Calculated properties

## trigonal CsF<sub>6</sub>HfRb (P-31c, trigonal)
r2SCAN results
energy separation between the two highest valence bands: 0.00 eV